Simulation summary

Compound & Space group & System & Method & Remark & Lowest principal value of the saddle's elastic dipole less the ground state's orientation average (positive if it expands the crystal) [eV] & Middle principal value of the saddle's elastic dipole less the ground state's orientation average (positive if it expands the crystal) [eV] & Highest principal value of the saddle's elastic dipole less the ground state's orientation average (positive if it expands the crystal) [eV] \\
\hline
theta-Al2O3 & C2/m & La migration by the interstitial mechanism, path: the lowest for long-range travel along one line, charge +3 & r2SCAN meta-GGA & a rival form or path lies close; not checked against measurements & -5.1 & 5.7 & 21.9 \\
alpha-CaF$_2$ & - & diffusion of interstitial Cr, path: the lowest for long-range travel, charge +1 & r2SCAN meta-GGA & depends on the cell's size; the supercell may bias an open shell's anisotropy; not checked against measurements & 0.3 & 7.2 & 14.1 \\